When an O atom (neighbours Ga at 1.86 Å (which has 4 O), Ga at 1.88 Å (3 O), In at 2.15 Å (5 O); 2.36 Å from the defect) at an O vacancy (charge +1; the missing O was bonded to 2 In and 1 Ga; nearest metals Ga at 1.7 Å, In at 2.3 Å, In at 2.3 Å, Ga at 3.3 Å and Zn at 3.3 Å) in low-density a-InGaZnO4 (ρ = 4.75 g/cm³) is calculated with r²SCAN (remark: not checked against measurements; a learned potential made the glass; this form is never the stable one in HSE06), the isotropic hyperfine interaction constant of the ¹⁷O nucleus is -124 MHz, the ¹⁷O hyperfine tensor eigenvalue closest to zero is -116 MHz, the intermediate-magnitude principal component of the oxygen-17 hyperfine interaction is -117 MHz and the principal ¹⁷O hyperfine coupling constant of largest magnitude is -137 MHz.